DFT results

| compound | symmetry | system | theory | calculated smallest direct gap [eV] |
|---|---|---|---|---|
| Ga3BP4 | R3m | pressurized to 20 GPa | DFT-HSE06 | 1.884 |